DFT-LDA predicts that Zn₂V₂Se₃S₃ (No. 6) (remark: doubtful: it includes the strain energy of another functional's geometry) has a formation enthalpy of -0.7 eV atom⁻¹.
SevenNet-l3i5 (machine-learned potential) gives Zr₃Fe₂Cu (No. 123) a formation enthalpy of -0.2 eV atom⁻¹.
SevenNet-l3i5 (machine-learned potential) predicts that EuCuSF (No. 129) has a formation enthalpy of -2.0 eV atom⁻¹.
HSE06 hybrid DFT predicts that LiPd₂ (No. 227) has a formation enthalpy of -0.3 eV atom⁻¹.
GGA-PBEsol predicts that PbHg2ZnTe4 (I-4) has a formation enthalpy of -0.2 eV atom⁻¹.
AM05 gives tetragonal WO₃ (No. 129) a formation enthalpy of -2.2 eV atom⁻¹. In experiments on WO3 (monoclinic, P21/c), the formation enthalpy is -842.7 kJ/mol (298 K).
GGA-PBEsol gives KTlZn2Bi2 (P-3m1) a formation enthalpy of -0.1 eV atom⁻¹.
GGA-PBEsol gives Hf₂NbSi₂Ge (No. 65) a formation enthalpy of -0.5 eV atom⁻¹.
GGA-PBEsol gives CuNi₂In₂ (No. 164) a formation enthalpy of -0.1 eV atom⁻¹.
PET-OMat-S (machine-learned potential) predicts that V₄Co₅Bi₅ (No. 82) has a formation enthalpy of 0.2 eV atom⁻¹.
SevenNet-0 (machine-learned potential) gives Ag₄Zn₂TiGeS₈ (No. 5) a formation enthalpy of -0.5 eV atom⁻¹.
BEEF-vdW predicts that Sr3Fe2O4Cl2 (I4/mmm) (remark: doubtful: it includes the strain energy of another functional's geometry) has a formation enthalpy of -2.2 eV atom⁻¹.